First-principles data

When the yttrium scandium aluminum nitride YScAl2N4 [Cmmm] is calculated with PBEsol (remark: doubtful: it includes the strain energy of another functional's geometry), the energy of mixing ΔE_mix (reference states: YSc3N4 and YAl3N4, both in space group Cmmm) is 159.4 meV/atom.